compound  case  functional  result
the transition state of the gas-phase protolysis WCl5 + CH3CH(CH3)OH → W(CH3CH(CH3)O)Cl4 + HCl  doublet path  ωB97X-D3(BJ)  H-Cl distance (forming bond) 1.45 Å; MBO(H···Cl) for the bond being formed 0.65
complex formed between HfCl$_{4}$ and HOSiH$_{2}$OSiH$_{2}$OH in the gas phase before they react to yield Hf(OSiH$_{2}$OSiH$_{2}$OH)Cl$_{3}$ and HCl  singlet; second reactant: a molecular model of a pair of neighbouring silanols; surface modeled: silica  ωB97X-D3(BJ)  H-Cl bond distance (bond that forms during the reaction) 2.56 Å; Mayer bond index of the H-Cl bond that the reaction creates 0.03
the reactant complex of the gas-phase protolysis CuCl + HCOOH → Cu(HCOO) + HCl  singlet  ωB97X-D3(BJ)  H-Cl bond distance (bond that forms during the reaction) 3.48 Å; Mayer bond index of the H-Cl bond that the reaction creates 0.03
saddle point for the gas-phase BCl₃ + (CH₃)₂NNH₂ → BCl₂NHN(CH₃)₂ + HCl protonolysis reaction  on the singlet surface  ωB97X-D3(BJ)  H-Cl distance (forming bond) 1.64 Å; MBO(H···Cl) for the bond being formed 0.50
the reactant complex of the gas-phase silylation RhCl(CO)2 + SiH4 → Rh(SiH3)(CO)2 + HCl  singlet  ωB97X-D3(BJ)  H-Cl bond distance (bond that forms during the reaction) 2.75 Å; Mayer bond index of the H-Cl bond that the reaction creates 0.00
the transition state of the gas-phase protolysis SiHCl3 + HI → SiHCl2I + HCl  singlet path  ωB97X-D3(BJ)  H-Cl distance (forming bond) 1.40 Å; MBO(H···Cl) for the bond being formed 0.68
entrance-channel complex of the gas-phase PtCl₂(CO)₂ + HCOOH → Pt(HCOO)Cl(CO)₂ + HCl protolysis  spin multiplicity 1  ωB97X-D3(BJ)  H-Cl bond distance (bond that forms during the reaction) 2.23 Å; Mayer bond index of the H-Cl bond that the reaction creates 0.11
the reactant complex of the gas-phase protolysis Al(CH3)2Cl + HN(CH3)2 → Al(N(CH3)2)(CH3)2 + HCl  singlet  ωB97X-D3(BJ)  H-Cl bond distance (bond that forms during the reaction) 3.00 Å; Mayer bond index of the H-Cl bond that the reaction creates 0.00
the reactant complex of the gas-phase protolysis CuCl + CH3OH → Cu(CH3O) + HCl  singlet  ωB97X-D3(BJ)  H-Cl bond distance (bond that forms during the reaction) 4.53 Å; Mayer bond index of the H-Cl bond that the reaction creates 0.00
transition state for gas-phase addition of HCl to MoOF$_{4}$ to form Mo(OH)ClF$_{4}$  reaction path with spin multiplicity 1  ωB97X-D3(BJ)  d(H–Cl) of the breaking bond 1.56 Å; MBO(H–Cl) for the breaking bond 0.48; Mo-Cl distance (forming bond) 2.57 Å; MBO(Mo···Cl) for the bond being formed 0.69; H-O distance (forming bond) 1.21 Å; MBO(H···O) for the bond being formed 0.43
entrance-channel complex of the gas-phase WCl$_{5}$ + Si(OH)(NH$_{2}$)$_{3}$ → W(OSi(NH$_{2}$)$_{3}$)Cl$_{4}$ + HCl reaction  doublet; second reactant: a molecular model of a silanol on nitride; surface modeled: silicon nitride  ωB97X-D3(BJ)  H-Cl bond distance (bond that forms during the reaction) 2.48 Å; Mayer bond index of the H-Cl bond that the reaction creates 0.04
gas-phase silylation TS for MoOCl$_{3}$ + SiH$_{4}$ → MoO(SiH$_{3}$)Cl$_{2}$ + HCl  along the doublet reaction coordinate  ωB97X-D3(BJ)  H-Cl distance (forming bond) 1.45 Å; MBO(H···Cl) for the bond being formed 0.57
proton-transfer transition state of the gas-phase ligand exchange TaCl$_{5}$ + CH$_{3}$CH(CH$_{3}$)OH → Ta(CH$_{3}$CH(CH$_{3}$)O)Cl$_{4}$ + HCl  reaction path with spin multiplicity 1  ωB97X-D3(BJ)  H-Cl distance (forming bond) 1.43 Å; MBO(H···Cl) for the bond being formed 0.67
saddle point for the gas-phase SiH₂Cl₂ + (CH₃)₂NNH₂ → SiH₂ClNHN(CH₃)₂ + HCl protonolysis reaction  on the singlet surface  ωB97X-D3(BJ)  H-Cl distance (forming bond) 1.69 Å; MBO(H···Cl) for the bond being formed 0.47
formation of SiHCl$_{2}$ and HCl from SiHCl$_{3}$ and a free H atom via gas-phase abstraction  -  ωB97X-D3(BJ)  new H–Cl bond length in the second product 1.28 Å; MBO(H–Cl) for the new bond in the second product 0.99
the gas-phase reaction HF + SiCl(OSiH3)3 → HCl + SiF(OSiH3)3  second reactant: a molecular model of a chloride; surface modeled: silica  ωB97X-D3(BJ)  r(H–Cl) for the bond formed in the first product 1.28 Å; Mayer bond index for the H-Cl bond formed in the first product 0.99; new Si–F bond length in the second product 1.58 Å; MBO(Si–F) for the new bond in the second product 1.22; Hirshfeld atomic charge of silicon at the reaction centre in the second product 0.63 e
intermediate on the gas-phase potential energy surface for PtCl₂(CO)₂ + SiH₄ → Pt(SiH₃)Cl(CO)₂ + HCl  singlet, Pt–Cl not yet broken, Pt–Si already formed, no other reacting bond present  ωB97X-D3(BJ)  H-Cl bond distance (bond that forms during the reaction) 2.75 Å; Mayer bond index of the H-Cl bond that the reaction creates 0.00
gas-phase silylation TS for Al(CH$_{3}$)$_{2}$Cl + SiHCl$_{3}$ → Al(SiCl$_{3}$)(CH$_{3}$)$_{2}$ + HCl  reaction path with spin multiplicity 1  ωB97X-D3(BJ)  H-Cl distance (forming bond) 1.43 Å; MBO(H···Cl) for the bond being formed 0.59
the transition state of the gas-phase protolysis WOCl4 + CH3OH → WO(CH3O)Cl3 + HCl  singlet path  ωB97X-D3(BJ)  H-Cl distance (forming bond) 1.50 Å; MBO(H···Cl) for the bond being formed 0.59
entrance-channel complex of the gas-phase HfCl$_{4}$ + Si(OOH)(OSiH$_{3}$)$_{3}$ → Hf(OOSi(OSiH$_{3}$)$_{3}$)Cl$_{3}$ + HCl reaction  singlet; second reactant: a molecular model of a hydroperoxide; surface modeled: silica  ωB97X-D3(BJ)  H-Cl bond distance (bond that forms during the reaction) 2.20 Å; Mayer bond index of the H-Cl bond that the reaction creates 0.10
reactant complex of the gas-phase reaction HfCpCl3 + Si(OH)(CH3)(OSiH3)2 → Hf(OSi(CH3)(OSiH3)2)CpCl2 + HCl  singlet; second reactant: a molecular model of a silanol beside a methyl; surface modeled: a low-k organosilicate  ωB97X-D3(BJ)  H-Cl bond distance (bond that forms during the reaction) 2.27 Å; Mayer bond index of the H-Cl bond that the reaction creates 0.08
entrance-channel complex of the protolysis TaCl$_{5}$(g) + CH$_{3}$CH(CH$_{3}$)OH(g) → Ta(CH$_{3}$CH(CH$_{3}$)O)Cl$_{4}$(g) + HCl(g)  singlet state  ωB97X-D3(BJ)  H-Cl bond distance (bond that forms during the reaction) 2.64 Å; Mayer bond index of the H-Cl bond that the reaction creates 0.00
gas-phase silylation TS for SiHCl$_{3}$ + SiH$_{4}$ → SiH$_{3}$SiHCl$_{2}$ + HCl  reaction path with spin multiplicity 1  ωB97X-D3(BJ)  H-Cl distance (forming bond) 1.69 Å; MBO(H···Cl) for the bond being formed 0.30
reactant adduct in the vapor-phase protolysis step BCl$_{3}$ + CH$_{3}$CH(CH$_{3}$)OH → BCl$_{2}$OCH(CH$_{3}$)$_{2}$ + HCl  singlet state  ωB97X-D3(BJ)  H-Cl bond distance (bond that forms during the reaction) 2.61 Å; Mayer bond index of the H-Cl bond that the reaction creates 0.02